Computed values

compound, symmetry, functional, remark, result
V₃O₇, No. 59, r²SCAN+U+rVV10, -, second-order elastic constant C44 37.9 GPa; second-order elastic constant C55 54.1 GPa; second-order elastic constant C66 68.8 GPa
CaFe₂(P₂O₇)₂, No. 2, r²SCAN+U, -, second-order elastic constant C44 55.3 GPa; second-order elastic constant C55 65.9 GPa; second-order elastic constant C66 35.7 GPa; second-order elastic constant C14 5.4 GPa; second-order elastic constant C15 -26.5 GPa; second-order elastic constant C16 14.5 GPa
garnet-type Ca₃Sc₂Ge₃O₁₂, -, r²SCAN, -, second-order elastic constant C11 237 GPa; second-order elastic constant C12 77.4 GPa; second-order elastic constant C44 65.3 GPa
Ag₃Sn₂Si₃P₆, No. 217, r²SCAN, -, second-order elastic constant C11 110 GPa; second-order elastic constant C12 59.4 GPa; second-order elastic constant C44 52.2 GPa
Zn₄Ga₃, No. 71, r²SCAN, elastically unstable, second-order elastic constant C44 -1.0 GPa; second-order elastic constant C55 32.5 GPa; second-order elastic constant C66 -5.6 GPa
Sm₂Zn(SO₄)₂(TeO₃)₂, No. 2, r²SCAN, -, second-order elastic constant C11 105 GPa; second-order elastic constant C12 24.3 GPa; second-order elastic constant C13 40.0 GPa; second-order elastic constant C22 99.6 GPa; second-order elastic constant C23 35.7 GPa; second-order elastic constant C33 77.9 GPa
La₄IrPd, No. 11, r²SCAN, elastically unstable, second-order elastic constant C44 16.8 GPa; second-order elastic constant C55 21.6 GPa; second-order elastic constant C66 -3.8 GPa; second-order elastic constant C15 -10.1 GPa; second-order elastic constant C25 -1.7 GPa; second-order elastic constant C35 -0.8 GPa
LuGa2, Imma, r²SCAN, -, second-order elastic constant C11 162 GPa; second-order elastic constant C12 58.4 GPa; second-order elastic constant C13 67.4 GPa; second-order elastic constant C22 150 GPa; second-order elastic constant C23 47.0 GPa; second-order elastic constant C33 127 GPa